{"compound": "ScHf₅C₆ (scandium hafnium carbide)", "space_group": "C2/m", "method": "DFT-r2SCAN", "ρ [g/cc]": 11.17, "energy above the convex hull of competing phases [meV atom⁻¹]": 23, "cohesive energy per atom [eV/atom]": 7.81, "DOS at E_F [per eV per atom]": 0.23}
{"compound": "MnNi₂₃Sn₈ intermetallic", "space_group": "Amm2", "method": "DFT-r2SCAN", "ρ [g/cc]": 9.64, "energy above the convex hull of competing phases [meV atom⁻¹]": 30, "cohesive energy per atom [eV/atom]": 4.39, "DOS at E_F [per eV per atom]": 0.57}
{"compound": "Co₂Fe₃₉WSi₁₂As₄", "space_group": "Cmm2", "method": "DFT-r2SCAN", "ρ [g/cc]": 7.39, "energy above the convex hull of competing phases [meV atom⁻¹]": 52, "cohesive energy per atom [eV/atom]": 4.76, "DOS at E_F [per eV per atom]": 0.60}
{"compound": "BiBO3", "space_group": "P213", "method": "DFT-r2SCAN", "ρ [g/cc]": 3.94, "energy above the convex hull of competing phases [meV atom⁻¹]": 96, "cohesive energy per atom [eV/atom]": 5.29}
{"compound": "RbAlF4", "space_group": "P4/mbm", "method": "r2SCAN+rVV10", "ρ [g/cc]": 3.89, "energy above the convex hull of competing phases [meV atom⁻¹]": -28, "cohesive energy per atom [eV/atom]": 5.05}
{"compound": "Na₄IrPt₆Ga₆ intermetallic", "space_group": "Im3̄m", "method": "DFT-r2SCAN", "ρ [g/cc]": 11.00, "energy above the convex hull of competing phases [meV atom⁻¹]": 74, "cohesive energy per atom [eV/atom]": 4.21, "DOS at E_F [per eV per atom]": 0.33}
{"compound": "ZnMgSiO₄", "space_group": "Imma", "method": "DFT-r2SCAN", "ρ [g/cc]": 4.54, "energy above the convex hull of competing phases [meV atom⁻¹]": 71, "cohesive energy per atom [eV/atom]": 5.33}
{"compound": "SnMo₂O₈ (tin molybdenum oxide)", "space_group": "P3̄m1", "method": "DFT-r2SCAN", "ρ [g/cc]": 4.08, "energy above the convex hull of competing phases [meV atom⁻¹]": 35, "cohesive energy per atom [eV/atom]": 5.37}
{"compound": "forsterite (magnesium orthosilicate)", "method": "r2SCAN+rVV10", "ρ [g/cc]": 3.27, "energy above the convex hull of competing phases [meV atom⁻¹]": -23, "cohesive energy per atom [eV/atom]": 5.95, "experimental value": "density = 3.27 g/cm³ (forsterite, single crystal, synthetic, grown from boric acid flux)"}
{"compound": "Ge₃SeS₂", "space_group": "Pnma", "method": "r2SCAN+rVV10", "ρ [g/cc]": 4.55, "energy above the convex hull of competing phases [meV atom⁻¹]": 29, "cohesive energy per atom [eV/atom]": 3.76}
{"compound": "Ti₃S (titanium sulfide)", "space_group": "Cmcm", "method": "DFT-r2SCAN", "ρ [g/cc]": 4.86, "energy above the convex hull of competing phases [meV atom⁻¹]": -13, "cohesive energy per atom [eV/atom]": 5.17, "DOS at E_F [per eV per atom]": 0.64}
{"compound": "Co₃LiGeO₈", "space_group": "R3̄m", "method": "DFT-r2SCAN", "ρ [g/cc]": 4.84, "energy above the convex hull of competing phases [meV atom⁻¹]": 63, "cohesive energy per atom [eV/atom]": 4.70, "DOS at E_F [per eV per atom]": 0.22}